HSE06 on r2SCAN geometries run on BAs (F-43m), under a constant hydrostatic pressure of 4 GPa, in shear on (111) along [11-2], other stresses relaxed, stress and strain counted from the hydrostatic state (remark: on a coarse k-mesh that may miss the band edges) finished: band-gap energy at the highest point of the r2SCAN stress–strain curve = 0.00 eV
DFT (r2SCAN) run on CdSe (F-43m, no. 216), stretched along [100], otherwise unconstrained (remark: on a k-mesh that may miss the band edges; past the first instability in r2SCAN) finished: calculated bandgap under a tensile strain of 27.5% = 0.00 eV, calculated bandgap under a tensile strain of 30% = 0.00 eV, calculated bandgap under a tensile strain of 32.5% = 0.00 eV, calculated bandgap under a tensile strain of 35% = 0.00 eV, calculated bandgap under a tensile strain of 37.5% = 0.00 eV, calculated bandgap under a tensile strain of 40% = 0.00 eV
HSE06 on r2SCAN geometries run on MgAl2O4 (Fd-3m, no. 227), spinel-type structure, tensile loading in the [111] direction, remaining stresses relaxed to zero (remark: on a coarse k-mesh that may miss the band edges) finished: band-gap energy at the highest point of the r2SCAN stress–strain curve = 4.79 eV
DFT (r2SCAN) run on CdTe (F-43m), in compression along [110], other stresses relaxed (remark: on a k-mesh that may miss the band edges; past the first instability in r2SCAN) finished: calculated Eg under 12% compression = 0.38 eV, calculated Eg under 14% compression = 0.13 eV, calculated Eg under 16% compression = 0.00 eV, calculated Eg under 18% compression = 0.01 eV, calculated Eg under 20% compression = 0.00 eV, calculated Eg under 22% compression = 0.00 eV
DFT (r2SCAN) run on Y2O3 (Ia-3, no. 206), bixbyite, tensile strain along [100] with the remaining stresses zero (remark: on a k-mesh that may miss the band edges; past the first instability in r2SCAN) finished: calculated bandgap under a tensile strain of 24.4% = 2.66 eV, calculated bandgap under a tensile strain of 25% = 2.60 eV
DFT (r2SCAN) run on AlN (F-43m, no. 216), stretched along [100], otherwise unconstrained (remark: on a k-mesh that may miss the band edges; past the first instability in r2SCAN) finished: calculated bandgap under a tensile strain of 52.5% = 0.00 eV
DFT (r2SCAN) run on SrF2 (Fm-3m), fluorite-type structure, in shear on (001) along [100], other stresses relaxed (remark: on a k-mesh that may miss the band edges) finished: calculated bandgap under a shear strain of 0% = 7.60 eV, calculated bandgap under a shear strain of 1.4% = 7.60 eV, calculated bandgap under a shear strain of 3.5% = 7.59 eV, calculated bandgap under a shear strain of 7% = 7.58 eV, calculated bandgap under a shear strain of 10.5% = 7.56 eV, calculated bandgap under a shear strain of 14% = 7.52 eV
HSE06 on r2SCAN geometries run on CuI (F-43m, no. 216), shear plane (111), shear direction [1-10], remaining stresses zero (remark: on a coarse k-mesh that may miss the band edges) finished: band-gap energy at the highest point of the r2SCAN stress–strain curve = 2.46 eV
DFT (r2SCAN) run on Ge (Fd-3m, no. 227), ordered alloy with Si substituting for 1 of 32 Ge atoms, Ge31Si (I-43m), uncharged cell, stretched in the [111] direction with all other strains free to relax (remark: on a k-mesh that may miss the band edges) finished: calculated HOMO–LUMO gap under 0% tensile strain (zero if the dopant introduces carriers) = 0.43 eV, calculated HOMO–LUMO gap under 1% tensile strain (zero if the dopant introduces carriers) = 0.32 eV, calculated HOMO–LUMO gap under 2.5% tensile strain (zero if the dopant introduces carriers) = 0.14 eV, calculated HOMO–LUMO gap under 5% tensile strain (zero if the dopant introduces carriers) = 0.00 eV, calculated HOMO–LUMO gap under 7.5% tensile strain (zero if the dopant introduces carriers) = 0.00 eV, calculated HOMO–LUMO gap under 10% tensile strain (zero if the dopant introduces carriers) = 0.00 eV
DFT (r2SCAN) run on GeTe (R3m), polar rhombohedral structure, in shear on (10-11) along [-12-10], other stresses relaxed (remark: on a coarse k-mesh that may miss the band edges) finished: band-gap energy at the highest point of the r2SCAN stress–strain curve = 0.32 eV
HSE06 on r2SCAN geometries run on NaCl (Fm-3m, no. 225), shear plane (001), shear direction [110], remaining stresses zero (remark: on a coarse k-mesh that may miss the band edges) finished: band-gap energy at the highest point of the r2SCAN stress–strain curve = 5.76 eV
DFT (r2SCAN) run on Si (Fd-3m, no. 227), (111) cleavage through a layer of interstitial Ni, Ni coverage 1.95 atoms nm⁻² or 1 per 4 primitive 1×1 cells, no net cell charge, cleavage through a 2.36 Å interlayer gap (remark: on a k-mesh that may miss the band edges) finished: calculated energy gap Eg with the separation across the cleavage plane rigidly increased by 0.25 Å = 0.41 eV, calculated energy gap Eg with the separation across the cleavage plane rigidly increased by 0.45 Å = 0.47 eV, calculated energy gap Eg with the separation across the cleavage plane rigidly increased by 0.56 Å = 0.48 eV, calculated energy gap Eg with the separation across the cleavage plane rigidly increased by 0.65 Å = 0.47 eV, calculated energy gap Eg with the separation across the cleavage plane rigidly increased by 0.9 Å = 0.36 eV, calculated energy gap Eg with the separation across the cleavage plane rigidly increased by 2.2 Å = 0.25 eV
HSE06 on r2SCAN geometries run on SiC (F-43m), in shear on (110) along [001], other stresses relaxed (remark: on a coarse k-mesh that may miss the band edges) finished: band-gap energy at the highest point of the r2SCAN stress–strain curve = 1.00 eV
DFT (r2SCAN) run on Ga2O3 (R-3c, no. 167), cleavage fracture on (0001) planes, corundum phase, Ga termination on both faces, interlayer spacing 0.60 Å at the cleavage plane (remark: on a k-mesh that may miss the band edges) finished: calculated energy gap Eg with the separation across the cleavage plane rigidly increased by 0.15 Å = 3.35 eV, calculated energy gap Eg with the separation across the cleavage plane rigidly increased by 0.3 Å = 3.19 eV, calculated energy gap Eg with the separation across the cleavage plane rigidly increased by 0.45 Å = 2.96 eV, calculated energy gap Eg with the separation across the cleavage plane rigidly increased by 0.53 Å = 2.82 eV, calculated energy gap Eg with the separation across the cleavage plane rigidly increased by 0.6 Å = 2.66 eV, calculated energy gap Eg with the separation across the cleavage plane rigidly increased by 0.8 Å = 2.22 eV
HSE06 on r2SCAN geometries run on LiTaO3 (R3c, no. 161), LiNbO3-type, equibiaxial tensile strain in the (0001) plane, relaxed along the plane normal (remark: the structure may change to another form before the highest stress; past the first instability in r2SCAN; on a coarse k-mesh that may miss the band edges) finished: band-gap energy at the highest point of the r2SCAN stress–strain curve = 3.92 eV
DFT (r2SCAN) run on CoSi2 (Fm-3m), free-standing 0.6 nm diameter [100] nanowire, 12 atoms per repeat, as Co4Si8 (remark: partly reconstructed from the ideal cut; magnetic here, unlike the bulk, perhaps spuriously; another spin state competes; another spin state is nearly tied, and may conduct very differently) finished: calculated band gap energy Eg = 0.19 eV